DFT results

| Crystal | Space group | Case | Theory | Remark | net spin magnetic moment per cell [Bohr magnetons] | Largest on-site spin moment [Bohr magnetons] |
|---|---|---|---|---|---|---|
| Ba2OI2 | Ibam | Se substituting for I, 12.5% Se | DFT (PBE) | - | 0.999 | 0.407 |
| ordered Hf0.25Zr0.75O2 | Pmm2 | Ta at the Zr position (site 2 of 2), 1 of 6 replaced | r2SCAN meta-GGA | - | 1 | 0.371 |
| ordered AlSb0.5As0.5 | P-4m2 | Hg at the Al position, 5% Hg-doped | PBE+D3(BJ) | doubtful: the moment doesn't fit the electron count, so bands are partly filled on this k-mesh | 0.550 | 0.149 |
| HfTi3O8 | C222 | In substituting for Ti (site 1 of 2), 1 in 9 | DFT (PBEsol) | - | 1 | 0.416 |
| 2H-MoS2 | P63/mmc | In substituting for Mo, 1 in 8 | PBE+D3(BJ) | doubtful | 0.162 | 0.030 |
| Ruddlesden–Popper Li2SrNb2O7 | Cmcm | N at the O position (site 1 of 4), 1 of 14 replaced | DFT (PBEsol) | - | 0.999 | 0.416 |
| ordered Sc0.6Al0.4N | R-3m | neutral Sc vacancy (site 2 of 2), 40 atoms per supercell | AM05 | doubtful | 0.020 | 0.002 |
| KLaO2 | R-3m | neutral K vacancy, 28-atom cell | PBE+D3(BJ) | - | 1 | 0.118 |